## NaScGe2O6 (C2/c)
HSE06 results
calculated band gap Eg: 5.6 eV

## CsInI2 (P21/m)
HSE06 results
calculated band gap Eg: 3.3 eV

## MoAg40Au15 (P1)
r²SCAN results
calculated band gap Eg: 0.0 eV

## TmBiTe3 (R3m)
HSE06+D3 results
remark: 4f levels left out
calculated band gap Eg: 1.1 eV

## CeRh2GeSi (I4mm)
r²SCAN results
calculated band gap Eg: 0.0 eV

## WSb3C8N8H20F24 (P1)
HSE06 results
calculated band gap Eg: 2.2 eV

## Cu2ZnGeTe2S2 (C2)
HSE06 results
calculated band gap Eg: 1.1 eV

## SrMg7Hg8O16 (C2/m)
B3LYP results
calculated band gap Eg: 3.8 eV

## Bi8ScIn3Nb4O28 (P2/m)
HSE06 results
calculated band gap Eg: 3.0 eV

## Ba3In2Sb4 (Pnnm)
HSE06 with spin-orbit coupling results
calculated band gap Eg: 0.3 eV

## Zn2GeTe4 (I-4)
HSE06 results
calculated band gap Eg: 1.1 eV

## orthorhombic LaGaO3 (Pnma)
G0W0 with spin-orbit coupling results
calculated band gap Eg: 5.9 eV
measured: band gap 4.4 eV (orthorhombic perovskite)

## AgCdAlTe3 (P-4)
HSE06 results
calculated band gap Eg: 1.7 eV

## Mg2GaPN4 (Pmn21)
DD-r2SCANH with spin-orbit coupling results
calculated band gap Eg: 5.0 eV

## C-type Lu2O3
r²SCAN results
calculated band gap Eg: 4.1 eV
measured: band gap 5.5 eV

## RbSbF6 (R-3)
DD-r2SCANH with spin-orbit coupling results
calculated band gap Eg: 11.8 eV

## SrPb3S4 (R-3m)
HSE06 results
calculated band gap Eg: 1.4 eV

## Cs2MnF8 (Pnma)
HSE06 results
calculated band gap Eg: 2.2 eV

## HgSnB4C16N16 (P-3m1)
HSE06+D3 results
calculated band gap Eg: 4.7 eV

## MgZn2S3 (Cmc21)
r2SCAN+rVV10 results
calculated band gap Eg: 3.2 eV

## Hf3O3N2 (Cmcm), start: r²SCAN
GW (G0W0 from r2SCAN) results
calculated band gap Eg: 5.0 eV

## SrMgAs2O7 (P21/c)
HSE06 results
calculated band gap Eg: 5.7 eV

## Sr16Ni15FeO48 (Cm)
r2SCANh results
calculated band gap Eg: 2.1 eV

## SbTeS5 (P1)
HSE06 results
calculated band gap Eg: 1.9 eV